Computed values

Within r2SCAN+rVV10, the reaction CH3* + H* → CH4(g) (recombinative desorption) at the two atoms of the upper terrace's last dimer (Si-CH3 and Ge-H) on otherwise adsorbate-free Si(001)-(2×1) slab containing rebonded SB steps (4.73 nm² slab cell) (remark: the steps were kept buckled, though a level form with spins is lower in some methods) is found to have a C-H distance at the transition state (a bond that the reaction forms) of 1.41 Å, a Si-C distance at the transition state (a bond that the reaction breaks) of 2.12 Å, a Ge-H distance at the transition state (a bond that the reaction breaks) of 2.01 Å and a lower bound on the transition state's imaginary frequency of 1197 cm-1.

Within transition-state theory on rev-vdW-DF2//r2SCAN+rVV10 (no better than guessing on published processes), the initial uptake of Mo(CO)6 after the inhibitor 3-hexyne (100 Pa; a layer with a one-molecule gap in each cell wherever it stays) on bare W(110) versus amorphous Si3N4 with 4.3 NH2 and 4.3 NH per nm² (precursor at 10 Pa) (remark: this method missed its lab check on sticking probabilities; first steps on ideal surfaces, not a film's selectivity; one patch of a glass that a learned potential made; the slab has a lower form; this approach missed its lab check on selectivity; uptake on W(110) may be too high) is found to have a log10 of the uptake rate on W(110) over that on Si3N4 (150 °C) of 13.2, a log10 of the uptake rate on W(110) over that on Si3N4 (250 °C) of 11.5 and a log10 of the uptake rate on W(110) over that on Si3N4 (350 °C) of 10.3.

gaseous ReCl4 (name: rhenium tetrachloride) was studied in ωB97M-V without VV10//ωB97X-D3(BJ) (remark: not checked against measurements), where its mean static electronic polarizability equals 15.1 Å³.

MoCl5 adsorbed on a full inhibitor layer of methanesulfonic acid (bound by MeSO3H → CH3SO3* + ½ H2; 5.9 per nm²) on bare Mo(110) slab (lateral cell area: 1.54 nm²) was studied in transition-state theory on r2SCAN+rVV10 (remark: not checked against measurements; each molecule is taken to wait as the bound ion; the adsorbed precursor is ionized, so this holds only at about one per cell; with estimated vibrations), where its Arrhenius activation energy of molecular desorption (400 °C) equals 1.37 eV, its log10 of the prefactor of molecular desorption in s⁻¹ (400 °C) equals 16.8, its log10 of the rate constant of molecular desorption in s⁻¹ (250 °C) equals 3.6, its log10 of the rate constant of molecular desorption in s⁻¹ (400 °C) equals 6.6 and its log10 of the rate constant of molecular desorption in s⁻¹ (550 °C) equals 8.4.